First-principles data

[r2SCAN+rVV10] Sr2La4Bi3O2 (space group I4/mmm): electronic density of states N(EF) with SO coupling = 0.30 per eV per atom